Calculated properties

* an adlayer of CHC on Ir(100), 1.19 nm² cell: r²SCAN+rVV10//rev-vdW-DF2 mean formation energy per adsorbate (0.8 per nm², against CH4(g) and H2(g)) 1.77 eV, mean formation energy per adsorbate (3.4 per nm², against CH4(g) and H2(g)) 1.78 eV, mean formation energy per adsorbate (5.0 per nm², against CH4(g) and H2(g)) 1.91 eV, mean formation energy per adsorbate (6.7 per nm², against CH4(g) and H2(g)) 2.10 eV, mean formation energy per adsorbate (7.6 per nm², against CH4(g) and H2(g)) 2.38 eV, mean formation energy per adsorbate (8.4 per nm², against CH4(g) and H2(g)) 2.69 eV
* (101)-oriented SiO2 in the alpha-cristobalite phase with 4.9 surface Cl atoms per nm², etch step (*O)2SiCl2 + HCl(g) → (*O)SiCl3 + *OH (HCl breaking the Si-O back bond; once the site has reacted with 1 HCl), 1.63 nm² surface cell: r²SCAN+rVV10 (remark: not checked against measurements) adsorption energy before reaction (negative if bound) -0.15 eV, reaction energy (from the separated reactants to the product) 0.93 eV, reaction energy (from the separated reactants to the product, at the best site found) -0.02 eV
* wurtzite AlN (space group P63mc), Sc-on-Al substitution next to a Mg-on-Al substitution, charge -1, atom: Mg with 4 N at 2.01 to 2.04 Å, part of the defect: r²SCAN ΔSCF (remark: such values missed their lab check, which had only other elements; the frozen core may make Mg's shifts 10 to 20% too large) core-level Mg 2p binding-energy shift (relative to Mg on Al's site at charge -1) 0.02 eV, initial-state part of the Mg 2p shift (relative to Mg on Al's site at charge -1) 0.05 eV, final-state (screening) part of the Mg 2p shift (relative to Mg on Al's site at charge -1) -0.03 eV
* rock salt GaN with Cr on 25% of the cation sites, stress-free, one quasi-random Ga36Cr12N48 cell: r²SCAN+rVV10 (remark: not checked against measurements; an electronic state is unsure) lattice constant a 4.202 Å
* reaction Rh(EtCp)(cod)* → Rh(cyclo[C(CHCH3)CHCHCHCH])(cod)* + H* on Rh(111) precovered with 5.7 NH per nm², 1.57 nm² cell, cod: 1,5-cyclooctadiene: rev-vdW-DF2 (remark: this method missed its lab check on clean surfaces' barriers; it binds differently on the clean surface) energy of the transition state less that on the clean surface, both relative to the gas 1.43 eV
* amorphous oxide of In and Zn in the atomic ratio 1:3, O atom (bonded to 1 In and 3 Zn; 3.82 Å from the defect) at interstitial H (charge -1; as a hydroxyl; nearest metals Zn at 2.4 Å, Zn at 2.4 Å, Zn at 2.7 Å, Zn at 2.8 Å and Zn at 2.9 Å): r²SCAN (remark: such values missed their lab check; a learned potential made the glass; it may ionize in a larger cell; metals trap two of the electrons, and in HSE06 such forms are almost never as stable as charge +1; includes a lasting rearrangement of the glass) quadrupole coupling C_Q of ¹⁷O 2.61 MHz, field-gradient asymmetry η 0.49
* gas-phase dissociation CrO2H(NMe2) → CrO2(NMe2) + H: B2GP-PLYP-D3(BJ)//ωB97X-D3(BJ) (remark: not checked against measurements; the double hybrid and the other functionals disagree; spin-contaminated) bond dissociation energy at 0 K 4.06 eV
* diffusion of the pair of substitutional Cl and a vacancy on Si sites in bulk C54 TiSi2: GGA-PBEsol (remark: the same calculation in r2SCAN missed its lab check) migration barrier 1.19 eV
* hydroxylated m-HfO2(-111) with terminal and bridging OH coverages of 2.3 and 2.3 nm⁻², F atom (in F3S; bonded to S; F-S 1.59 Å; one of 2 alike) of reacted SF4 (split into F3S (on O) and F (on Hf)), areal coverage of 0.76 per square nanometer: HSE06 ΔSCF on r²SCAN+rVV10 geometries (remark: its lab check passed, but had no case like this; other products may be lower) core-level F 1s binding energy (from the vacuum level of the adsorbate-free surface, calibrated to one measured line) 692.42 eV
* amorphous 2:3:1 indium-gallium-zinc oxide, O atom (bonded to 2 In and 1 Ga at 1.83 to 2.14 Å), defect-free, melt-quenched sample 5: LAK on r²SCAN geometries (remark: such values missed their lab check; a learned potential made the glass) quadrupole coupling C_Q of ¹⁷O 3.77 MHz
* CH3 adsorbed on Si-terminated tetragonal MoSi2(112) precovered with 2.4 (CH3)3CN per nm², 1.65 nm² cell: rev-vdW-DF2 shortest bond from adsorbate C to surface Si 1.94 Å, C-H bond length within the adsorbate 1.10 Å
* migration of the complex of substitutional Ta and a vacancy on Ni sites along the Σ3 (111) symmetric tilt grain boundary about [1-10] in CsCl-structured NiAl: r²SCAN (remark: not checked against measurements; the defect's lowest form includes an antisite, and might come apart; a lower path may exist) migration barrier (along [1-10]) 3.14 eV, migration barrier (along [11-2]) 3.14 eV, migration barrier in the easiest direction minus the bulk's 0.37 eV, migration barrier in the easiest direction minus the bulk's, plus the segregation energy -1.30 eV